Calculated properties

PET-OMat-S (machine-learned potential) run on zirconium gold phosphide Zr₂AuP (space group Amm2) finished: lowest optical phonon at the zone centre (negative if imaginary) = 83.45 cm⁻¹
rVV10 run on SiH3Cl (space group Cmc21), at 4 GPa finished: lowest optical phonon at the zone centre (negative if imaginary) = 72.29 cm⁻¹
SevenNet-0 (machine-learned potential) run on manganese germanide Mn₂Ge (space group P6₃/mmc), biaxially strained by +1% in the (0001) plane finished: lowest optical phonon at the zone centre (negative if imaginary) = -97.55 cm⁻¹
DFT-PBEsol run on lanthanum niobium sulfide LaNbS₄ (space group P2/c) finished: lowest optical phonon at the zone centre (negative if imaginary) = 61.51 cm⁻¹